Simulation summary

Calculations on an aluminum substitutional on lanthanum in hexagonal La₂O₃ (P-3m1, no. 164) (charge -1, Cs but nearly C3v symmetry, local vibrational mode: the highest of 4) with r²SCAN (remark: its lab check passed, but had no case like this) yield a harmonic vibrational frequency of 687 cm⁻¹.
Calculations on adsorbed CF₃CHO on Ir(111) with preadsorbed I at 2.9 atoms/nm² (1.03 nm² surface supercell) with rev-vdW-DF2 yield a q_ads (Bader) of -0.65 e, a ΔWF on adsorption of 0.46 eV and a highest adsorbate normal-mode frequency (harmonic approximation) of 2834 cm⁻¹.
Calculations on an O atom (neighbours Zn at 1.91 Å (which has 4 O), In at 2.09 Å (5 O), In at 2.11 Å (5 O); 2.46 Å from the defect) at an O vacancy (charge 0; the missing O was bonded to 2 In and 1 Ga; nearest metals Ga at 1.5 Å, In at 1.7 Å, In at 2.5 Å, Ga at 2.8 Å and Zn at 3.1 Å) in amorphous In-Ga-Zn oxide (In:Ga:Zn = 2:3:1) (1 eV broadening, energy scale calibrated to ZnO's measured peak) with r2SCAN with a full core hole (remark: such values missed their lab check; a learned potential made the glass) yield a position of the 5th of 5 absorption peaks at the O K edge of 547.2 eV.
Calculations on interstitial O near the interface of Hf0.5Zr0.5O2/SiO2 on Si(001) (3.2 Å into the amorphous Hf0.5Zr0.5O2 from interface 3, the second interface of SiO2 with Hf0.5Zr0.5O2, bonded to 1 Hf + 2 Zr at charge -2) with r²SCAN (remark: one site in one model; shallow levels aren't counted) yield a stable charge state throughout the Si band gap of -2 e.
Calculations on an O atom (in C7H12NOZr; bonded to H and Zr, and to Hf of the surface) of the adsorbed product of the step O-Zr(C5H5)(NMe2)2* + H2O → O-Zr(C5H5)(NMe2)(OH)* + HNMe2 (earlier: ZrCp(NMe2)3 binds at O-H and loses NMe2 as HNMe2) on hydroxylated m-HfO₂(-111) with terminal and bridging OH coverages of 2.3 and 2.3 nm⁻² (θ = 0.76 nm⁻²) with r2SCAN ΔSCF on r2SCAN+rVV10 geometries (remark: not checked against measurements; the product may have lower forms) yield a shift in O 1s core ionisation energy relative to oxygen attached to 2 H in H₂O gas of -2.72 eV, an O 1s initial-state shift vs. O bound to 2 H in H₂O(g) of 0.63 eV and an electronic relaxation part of the oxygen 1s XPS shift, referenced to O attached to 2 H in H₂O vapour of -3.35 eV.
Calculations on the band of the rock of PH2 bonded to Si (one mode per cell) at the reacting site after the step PH3(g) → PH2* + H* (at an adatom and the nearest rest atom (bare Si and bare Si)) on clean Si(111)(2×2) with adatoms (1.5 nm² supercell) with r2SCAN+rVV10 (remark: not checked against measurements; the product may have lower forms) yield a per-cell infrared absorption intensity for light polarized normal to the surface of 0.0 km/mol.
Calculations on an F atom (in C5HF6O2, which has no bond to the surface; bonded to C; one of 6 alike) of reacted hexafluoroacetylacetone (enol) (split into C5HF6O2 (with no bond to the surface) and H (on N)) on β-Si3N4(0001) with 6.0 NH2 and 6.0 NH per nm² (coverage 0.67 per nm²) with HSE06 ΔSCF on r2SCAN+rVV10 geometries (remark: not checked against measurements; other products may be lower) yield a core-level F 1s binding-energy shift relative to F bonded to C in gaseous Hhfac, a mean over 6 such atoms of -2.49 eV.
Calculations on Hf(OH)F₂–OHf(OH)₃ + H₃O⁺(aq) (Hf–O acid hydrolysis, HfO₂ cluster model) (reactants plus 3 explicit H2O, etchant conc. 1 M, hydrolysis route) with r2SCAN-D4/SMD//B3LYP-D4 (remark: this method missed its lab check; includes the metal's uptake of water; the metal may hold too few waters; forms with a further bridge, which can be much lower, were left out) yield a complexation free energy at 25 °C (reactant complex minus separated reactants) of -134.4 kJ/mol, an activation free energy ΔG‡ for breaking the Hf-O bond at 25 °C (referenced to infinitely separated reactants) of -70.0 kJ/mol and a relative free energy of the product complex (PC) at 25 °C, with the sum of the isolated reactants set to zero of -99.0 kJ/mol.
Calculations on ScCp2Cl adsorbed on Al/Sc-terminated Al3Sc(111) precovered with 10.3 Sc per nm² (2.03 nm² cell) with RPBE//rev-vdW-DF2 (remark: the same calculation in rev-vdW-DF2 missed its lab check on clean surfaces; the program warned about an electronic state; an adsorbed state may be short-lived; it may split as it lands; it binds differently on the clean surface) yield a change in adsorption energy relative to the clean surface (positive = weaker binding) of -1.15 eV.
Calculations on B4 Zn₀.₆₇Mg₀.₃₃O with 8.33% S occupancy of the anion site (stress-free, Zn₃₂Mg₁₆O₄₄S₄ SQS supercell, one configuration, monodomain) with HSE (remark: not checked against measurements) yield a stiffness tensor element c11 of 196 GPa, a stiffness tensor element c12 of 105 GPa, a stiffness tensor element c13 of 92 GPa, a stiffness tensor element c33 of 192 GPa and a stiffness tensor element c44 of 45 GPa.
With r2SCAN with a full core hole, we obtain for an O atom (neighbours Zn at 2.02 Å (which has 5 O), In at 2.18 Å (6 O), In at 2.25 Å (6 O), In at 2.25 Å (6 O)) in amorphous In-Ga-Zn oxide (In:Ga:Zn = 3:1:1) (defect-free, quenched sample 7, 1 eV broadening, energy scale calibrated to ZnO's measured peak) (remark: such values missed their lab check; a learned potential made the glass) an O K-edge absorption onset at a cross section of 0.25 Mb of 531.86 eV, a center of mass of the O K-edge XAS spectrum between 528 and 548 eV of 537.96 eV, an energy of the 1st of 2 peaks in the oxygen K-edge X-ray absorption spectrum of 533.5 eV and an energy position of oxygen K-edge XANES peak 2 of 2 of 539.0 eV.
With rev-vdW-DF2, we obtain for the band of the rock of CH3 bonded to O (2 modes per cell) at the reacting site after the step O-H* + Hf(MeCp)2Me(OMe) → O-Hf(MeCp)Me(OMe)* + MeCpH on hydroxylated (101) face of α-cristobalite SiO₂ with 4.9 OH nm⁻² present as single silanols (1.6 nm² supercell) (remark: not checked against measurements; the product may have lower forms) a per-cell infrared absorption intensity for light polarized normal to the surface of 3.4 km/mol.